DFT results

1. clean Ru(0001), reaction Ru(tmm)(CO)3 → C7H5O3Ru* + H* (by C-H scission; Ru(tmm)(CO)3 = tricarbonyl(trimethylenemethane)ruthenium) at a full inhibitor layer of (tert-butyl)(dimethylamino)dimethylsilane (bound by SiMe2(tBu)(NMe2) → SiC8H20N* + ½ H2; 1.9 per nm²), 1.57 nm² cell: rev-vdW-DF2//r2SCAN+rVV10 (remark: not checked against measurements; an unconfirmed saddle; the inhibitors move aside, over an unknown barrier) transition-state energy referenced to the reactants at infinite separation 1.14 eV, energy barrier with respect to the adsorbed state 1.67 eV, shift of the transition-state energy by the inhibitor, inhibited less uninhibited surface, each at its best site 4.17 eV
2. clean Cu(111), reaction [C2H3O2]* + Ru(chd)(CO)3 → [C2H3O2]Ru(chd)(CO)2* + CO (Ru(chd)(CO)3 = tricarbonyl(1,3-cyclohexadiene)ruthenium) at a full inhibitor layer of acetic acid (bound by AcOH → C2H3O2* + ½ H2; 6.7 per nm²), 1.48 nm² cell: optB88-vdW//r2SCAN+rVV10 (remark: not checked against measurements; an unconfirmed saddle) transition-state energy referenced to the reactants at infinite separation 1.51 eV, energy barrier with respect to the adsorbed state 2.02 eV
3. clean W(110), reaction Mo(NtBu)2(NMe2)2 → Mo(NtBu)(NMe2)2* + NtBu* (Mo(NtBu)2(NMe2)2 = bis(tert-butylimido)bis(dimethylamido)molybdenum) at a full inhibitor layer of butanethiol (bound by BuSH → C4H9S* + ½ H2; 6.1 per nm²), less one molecule per cell,, 1.48 nm² cell: rev-vdW-DF2//r2SCAN+rVV10 (remark: not checked against measurements; a surface atom is drawn up, over an unknown barrier; from a constrained structure, not a true saddle; its electronic state is in doubt; the reference layer relaxed to a lower form) transition-state energy referenced to the reactants at infinite separation 7.29 eV, energy barrier with respect to the adsorbed state 7.96 eV, shift of the transition-state energy by the inhibitor, inhibited less uninhibited surface, each at its best site 11.75 eV
4. hydroxylated m-HfO2(-111) (2.3 terminal OH/nm², 2.3 bridging OH/nm²), reaction O-[C3H9Si]* + HfCl4 → O-HfCl3* + [C3H9Si]Cl at a full inhibitor layer of (dimethylamino)trimethylsilane (bound by SiMe3(NMe2) + H* → SiC3H9* + C2H7N; 3.1 per nm²), 1.31 nm² cell: optB88-vdW//r2SCAN+rVV10 (remark: not checked against measurements; a higher saddle may lie on the way) transition-state energy referenced to the reactants at infinite separation 2.15 eV, energy barrier with respect to the adsorbed state 2.59 eV
5. Mo(110) with a (2×1) overlayer of 0.5 ML O in threefold hollow sites, reaction MoO2Cl2 → MoO2Cl* + Cl*, 1.12 nm² cell: r2SCAN+rVV10 (remark: this method missed its lab check on barriers; a lower path may exist; its electronic state is in doubt; other bonds change too; the path was followed in a higher electronic state) transition-state energy referenced to the reactants at infinite separation -2.30 eV
6. methylated amorphous SiO2 (a model of SiOCH), with 2.8 Si-CH3 and 1.4 OH per nm², reaction O-H* + TiI4 → O-TiI3* + HI at a full inhibitor layer of (dimethylamino)trimethylsilane (bound by SiMe3(NMe2) + H* → SiC3H9* + C2H7N; 0.7 per nm²), 1.45 nm² cell: ωB97M-V//r2SCAN+rVV10 (remark: not checked against measurements; one patch of a glass that a learned potential made; the slab may have a lower form) transition-state energy referenced to the reactants at infinite separation 0.45 eV, energy barrier with respect to the adsorbed state 1.17 eV, shift of the transition-state energy by the inhibitor, inhibited less uninhibited surface, each at its best site 0.53 eV, final-state energy with products adsorbed, relative to reactants at infinite separation -0.35 eV, ΔE_rxn (separated reactants → separated products) 0.10 eV
7. bare TiN(100), reaction [C6H6N]* + Mo(cht)(CO)3 → [C6H6N]Mo(cht)(CO)2* + CO (Mo(cht)(CO)3 = tricarbonyl(cycloheptatriene)molybdenum) at a full inhibitor layer of aniline (bound by aniline → C6H6N* + ½ H2; 4.5 per nm²), 1.78 nm² cell: optB88-vdW//r2SCAN+rVV10 (remark: not checked against measurements; from a constrained structure, not a true saddle) transition-state energy referenced to the reactants at infinite separation 4.64 eV, energy barrier with respect to the adsorbed state 5.28 eV